Task: estimate the r²SCAN result for the 24 Zn atoms in amorphous InGaZnO4 (cooled at 270 K/ps) (defect-free, quenched sample 1) (remark: not checked against measurements; a learned potential made the glass).
Answer: standard deviation of the initial-state Zn 1s core-level shift across atoms 0.24 eV, lowest Zn 1s binding energy relative to the mean over Zn atoms (initial state) -0.41 eV and highest Zn 1s binding energy shift from the atoms' average in the initial-state approximation 0.65 eV